Simulation summary

[r2SCAN+rVV10 with HSE06 band edges] R-3m BaSiF6(11-20) on Cmcm BaZnOS(110): VBO (BaSiF6 relative to BaZnOS) = -4.96 eV, CBO (BaSiF6 relative to BaZnOS) = 1.98 eV
[r2SCAN+rVV10 with HSE06 band edges] Ti3C2Cl2/1L-ZrS2 contact (remark: this method failed a lab check: a barrier's change between two contacts, against spectra): n-type Schottky barrier height = 0.257 eV, p-type Schottky barrier height = 1.73 eV